amorphous SiO2 with 4.1 OH per nm², reaction O-[C4H12NSi]* + CoCp2 → O-Co(C5H5)* + [C4H12NSi]C5H5 (CoCp2 = bis(cyclopentadienyl)cobalt) at a full inhibitor layer of bis(dimethylamino)dimethylsilane (bound by SiMe2(NMe2)2 + H* → SiC4H12N* + C2H7N; 2.1 per nm²), 1.45 nm² cell, gas at 10 Pa by transition-state theory on optB88-vdW//r2SCAN+rVV10 (remark: not checked against measurements; from a constrained structure, not a true saddle; its electronic state is in doubt; one patch of a glass that a learned potential made; the final products' energy is unknown; the slab has a lower form; with estimated vibrations) -> base-10 logarithm of the per-site net rate in s⁻¹ at 150 °C, assuming no competing reactions -42.8, base-10 logarithm of the per-site net rate in s⁻¹ at 250 °C, assuming no competing reactions -34.8, base-10 logarithm of the per-site net rate in s⁻¹ at 350 °C, assuming no competing reactions -29.3